First-principles data

| compound | space group | theory | strength per volume of all the infrared lines between 770 and 1250 cm⁻¹ [km/mol per Å³] |
|---|---|---|---|
| cubic CaSiO3 perovskite | Pm-3m | DFT-r2SCAN | 0.00 |